First-principles data

We ran PBEsol + defect scattering theory on a cobalt-on-silicon antisite defect in cubic CoSi in P2_13, cubic (remark: not checked against measurements; only the initial slope, as a whole at.% may add far less; the functionals differ widely) and found that its residual resistivity per atomic percent in the dilute limit is 175 μΩ cm per at.%.